DFT results

crystal	symmetry	method	remark	net magnetic moment μ [μB per atom]
Cs1 Li1 O4 W1	F-43m	r2SCAN	-	0.00
Rh2 Si2 Y1	I4/mmm	r2SCAN	-	0.00
Mn2 Ni1 O6 Rb2	C2/m	r2SCAN	the magnetic order is undecided	0.36
As3 Mo1 Rb1 Re2	Pm	r2SCAN+rVV10	-	0.00
N6 Th1 W2 Y1	Imm2	PBE	-	0.00
Ba2 Fe1 Nb1 O6	Cmmm	r2SCAN+U	-	0.00
CoAs2O4	P21	r2SCAN+U	-	0.00
Se4 Sn1 Sr3	R3m	r2SCAN+rVV10	-	0.00